TiCrSi4 (space group P2)
functional: r²SCAN
avg. Bader vol. (Ti): 9.2 Å³
avg. Bader vol. (Cr): 10.6 Å³
avg. Bader vol. (Si): 14.3 Å³

C7H9N2O4P (space group P-1)
functional: r2SCAN+rVV10 shifted to the HSE06 gap
RI at 589 nm (vibration direction 52° from b): 1.52
refractive index (589 nm, 15° from c): 1.75
refractive index at 589 nm for light polarized at 38° to a: 1.96